- amorphous InGaZnO4, Ga atom (bonded to 4 O; 3.35 Å from the defect) at an O vacancy holding one H (charge -1; as H on metal; the missing O was bonded to 1 Ga and 3 Zn; nearest metals Zn at 1.8 Å, Zn at 1.9 Å, Zn at 2.0 Å, Ga at 3.0 Å and In at 3.3 Å): HSE06 on r²SCAN geometries (remark: such values missed their lab check; a learned potential made the glass; it may ionize in a larger cell; metals trap two of the electrons, and in HSE06 such forms are almost never as stable as charge +1) gallium-71 quadrupolar coupling C_Q -10.0 MHz